Calculated properties

La2Th3O9 (space group #164) | GGA-PBE | density 8.59 g/cm³ | energy above competing phases 11 meV/atom | cohesive energy 7.66 eV/atom
Mo3Be8Al (space group #160) | r²SCAN | density 5.19 g/cm³ | energy above competing phases 47 meV/atom | cohesive energy 4.47 eV/atom | states at Fermi level 0.42 per eV per atom
Nb3Mn8Al5 (space group #139) | r²SCAN | density 5.96 g/cm³ | energy above competing phases 3 meV/atom | cohesive energy 4.20 eV/atom | states at Fermi level 0.50 per eV per atom
Rb2Ac2SeS3 (space group #156) | r2SCAN+rVV10 | density 4.98 g/cm³ | energy above competing phases 9 meV/atom | cohesive energy 4.81 eV/atom